DFT results

Calculations on one CO2 molecule in porous organosilicate glass (SiCOH) with two methyl groups to three Si (modelled as Si27C18O45H54) (at one cell's bottleneck, centred 2.5 Å from the nearest atom of the undisturbed glass, closest contact O to H 2.64 Å, at the transition state) with r²SCAN+rVV10 (remark: the glass is a bond-switching model; one of the path's saddles is unconfirmed, so the barrier may be too low) yield a harmonic wavenumber of the guest with the glass held still (7th highest mode) of 40 cm-1 and a harmonic wavenumber of the guest with the glass held still (8th highest mode) of 30 cm-1.